Simulation summary

## HfCd(110) surface (P4/nmm, #129), 6.4 Å film
r2SCAN+D3(BJ) results
remark: doubtful
electronic density of states near the Fermi level (within about 0.2 eV): 1.079 states/eV per atom

## Sr2Pt3O8 (R-3m, #166)
WC results
volume: 14.3 Å3/atom

## In2GaSeS3 (P3m1, #156), freestanding sheet, 2 layers
r2SCAN+D3(BJ) results
energy of cleavage: 0.29 J m⁻²

## WVSe4, freestanding sheet
PET-OMat-S (machine-learned potential) results
ΔHf: -0.64 eV atom⁻¹